Relaxed structures from a DFT study of these cases:
- bis(ethylcyclopentadienyl)ruthenium adsorbed on Mo(110), with half a layer of O in threefold hollows (2×1)
- the reaction Ru(EtCp)2 → C14H17Ru* + H* (by C-H scission, with the H going to the surface's O; Ru(EtCp)2 = bis(ethylcyclopentadienyl)ruthenium) on Mo(110), with half a layer of O in threefold hollows (2×1)
- the reaction Ru(EtCp)2 → Ru(EtCp)* + EtCp* (Ru(EtCp)2 = bis(ethylcyclopentadienyl)ruthenium) on Mo(110), with half a layer of O in threefold hollows (2×1)
- the reaction Ru(EtCp)2 → C14H17Ru* + H* (by C-H scission, on the surface's metal atoms; Ru(EtCp)2 = bis(ethylcyclopentadienyl)ruthenium) on Mo(110), with half a layer of O in threefold hollows (2×1)

They can include metastable forms and reference structures, such as a clean host or a free molecule. Learned potentials proposed many of the starting structures, and made any amorphous part.

A slab (C14H18Mo64O8Ru), relaxed in r2SCAN+rVV10 with the first 32 atoms held:
105
Lattice="10.8912 0 0 -3.6304 10.2683 0 0 0 30" pbc="T T F"
Mo 0.908 1.284 6
Mo 3.63 1.284 6
Mo 6.353 1.284 6
Mo 9.076 1.284 6
Mo 0 3.851 6
Mo 2.723 3.851 6
Mo 5.446 3.851 6
Mo 8.168 3.851 6
Mo -0.908 6.418 6
Mo 1.815 6.418 6
Mo 4.538 6.418 6
Mo 7.261 6.418 6
Mo -1.815 8.985 6
Mo 0.908 8.985 6
Mo 3.63 8.985 6
Mo 6.353 8.985 6
Mo 0 0 8.223
Mo 2.723 0 8.223
Mo 5.446 0 8.223
Mo 8.168 0 8.223
Mo -0.908 2.567 8.223
Mo 1.815 2.567 8.223
Mo 4.538 2.567 8.223
Mo 7.261 2.567 8.223
Mo -1.815 5.134 8.223
Mo 0.908 5.134 8.223
Mo 3.63 5.134 8.223
Mo 6.353 5.134 8.223
Mo -2.723 7.701 8.223
Mo 0 7.701 8.223
Mo 2.723 7.701 8.223
Mo 5.446 7.701 8.223
Mo 3.612 1.298 10.432
Mo 9.048 1.294 10.411
Mo 2.707 3.868 10.449
Mo 8.147 3.87 10.423
Mo 7.246 6.434 10.421
Mo 0.888 8.998 10.424
Mo 6.343 9.011 10.416
Mo 0.902 1.29 10.474
Mo 6.342 1.29 10.481
Mo -0.014 3.854 10.474
Mo 5.429 3.877 10.493
Mo -0.904 6.418 10.482
Mo 1.816 6.412 10.466
Mo 4.545 6.428 10.501
Mo -1.82 8.993 10.482
Mo 3.618 8.991 10.472
Mo 5.335 0.069 12.633
Mo 10.78 0.094 12.621
Mo 9.85 2.636 12.599
Mo 4.413 2.661 12.637
Mo 8.95 5.235 12.626
Mo 2.603 7.795 12.604
Mo 8.064 7.785 12.625
Mo 1.802 2.522 12.683
Mo 7.255 2.539 12.688
Mo 6.384 5.104 12.692
Mo -0.002 7.671 12.685
Mo 5.473 7.7 12.652
Mo -0.884 10.239 12.701
Mo 4.552 10.253 12.675
Mo 0.934 5.109 12.752
Mo 3.481 5.123 12.807
O 1.304 0.902 13.818
O 6.745 0.909 13.812
O 0.322 3.413 13.797
O 5.858 3.484 13.833
O -0.522 6.047 13.824
O -1.419 8.619 13.821
O 4.092 8.632 13.793
O 5.051 6.101 13.961
C 2.459 5.395 14.757
H 4.802 6.068 14.937
H 2.573 7.653 15.097
C 2.279 6.669 15.449
H 1.977 3.344 15.564
H 6.673 7.251 15.637
C 1.984 4.412 15.717
H 6.314 4.581 15.925
H -0.355 8.299 16.209
H 4.713 8.755 16.211
H 6.268 9.585 16.325
Ru 3.598 5.481 16.704
C 1.642 6.476 16.709
C 6.383 7.455 16.674
C 5.741 4.923 16.775
C 5.656 8.791 16.759
C 1.464 5.068 16.865
C 5.618 6.285 17.214
H 7.329 7.518 17.227
C -0.298 7.94 17.238
H -0.96 7.075 17.317
H 1.793 8.426 17.53
H 4.898 3.01 17.565
C 4.993 4.082 17.646
C 1.138 7.554 17.61
H 1.029 4.583 17.728
H 5.445 9.065 17.795
H -0.675 8.724 17.897
C 4.767 6.272 18.365
C 4.389 4.919 18.635
H 1.179 7.216 18.65
H 4.465 7.136 18.937
H 3.749 4.59 19.439

A slab (C14H18Mo64O8Ru), relaxed in r2SCAN+rVV10 with the first 32 atoms held:
105
Lattice="10.8912 0 0 -3.6304 10.2683 0 0 0 30" pbc="T T F"
Mo 0.908 1.284 6
Mo 3.63 1.284 6
Mo 6.353 1.284 6
Mo 9.076 1.284 6
Mo 0 3.851 6
Mo 2.723 3.851 6
Mo 5.446 3.851 6
Mo 8.168 3.851 6
Mo -0.908 6.418 6
Mo 1.815 6.418 6
Mo 4.538 6.418 6
Mo 7.261 6.418 6
Mo -1.815 8.985 6
Mo 0.908 8.985 6
Mo 3.63 8.985 6
Mo 6.353 8.985 6
Mo 0 0 8.223
Mo 2.723 0 8.223
Mo 5.446 0 8.223
Mo 8.168 0 8.223
Mo -0.908 2.567 8.223
Mo 1.815 2.567 8.223
Mo 4.538 2.567 8.223
Mo 7.261 2.567 8.223
Mo -1.815 5.134 8.223
Mo 0.908 5.134 8.223
Mo 3.63 5.134 8.223
Mo 6.353 5.134 8.223
Mo -2.723 7.701 8.223
Mo 0 7.701 8.223
Mo 2.723 7.701 8.223
Mo 5.446 7.701 8.223
Mo 3.61 1.3 10.423
Mo 9.066 1.314 10.416
Mo 2.715 3.865 10.446
Mo 8.142 3.852 10.406
Mo 1.802 6.433 10.446
Mo 7.239 6.431 10.421
Mo 0.902 8.986 10.449
Mo 6.335 8.997 10.427
Mo 0.902 1.289 10.477
Mo 6.344 1.286 10.479
Mo 0.003 3.855 10.473
Mo 5.423 3.862 10.494
Mo -0.923 6.422 10.464
Mo 4.515 6.436 10.514
Mo -1.812 8.984 10.479
Mo 3.641 9.003 10.482
Mo 5.335 0.109 12.612
Mo 10.787 0.082 12.606
Mo 4.434 2.646 12.646
Mo 9.867 2.647 12.617
Mo 0.851 5.081 12.642
Mo 8.947 5.194 12.599
Mo 8.071 7.785 12.62
Mo 1.845 2.547 12.696
Mo 7.279 2.535 12.687
Mo 6.385 5.088 12.674
Mo 3.526 5.267 12.74
Mo 0.022 7.69 12.738
Mo 2.573 7.691 12.738
Mo 5.494 7.686 12.712
Mo -0.889 10.24 12.684
Mo 4.561 10.254 12.673
O 1.325 0.915 13.81
O 6.771 0.905 13.814
O 0.403 3.456 13.811
O 5.849 3.464 13.823
O -0.576 5.966 13.812
O 5.074 6.01 13.839
O -1.436 8.621 13.838
O 4.091 8.662 13.851
C 2.534 6.524 14.802
H 0.477 7.397 14.822
C 1.552 7.645 14.797
H 2.106 5.509 14.871
H -3.181 9.524 15.178
H 10.004 1.61 15.277
H 4.553 0.08 15.362
Ru 4.893 8.527 15.733
C 3.472 6.828 15.923
C 1.886 8.532 15.886
C 6.98 9.29 15.937
H 7.571 1.593 16.032
H -0.863 8.788 16.174
C 9.713 1.435 16.318
H 8.382 3.135 16.319
H 7.326 7.09 16.279
C 1.097 9.731 16.26
H 4.015 6.017 16.392
C 6.799 7.996 16.544
C 8.364 2.081 16.603
C 2.946 7.97 16.624
C 6.142 10.237 16.584
H -0.395 1.923 16.914
C -0.266 9.378 16.871
H 5.306 0.081 16.952
H 2.805 0.019 17.097
C 5.845 8.148 17.594
C 5.408 9.512 17.577
H 8.11 2.03 17.665
H 3.111 8.226 17.664
H -0.142 8.807 17.794
H 4.658 9.94 18.226
H 5.495 7.37 18.256
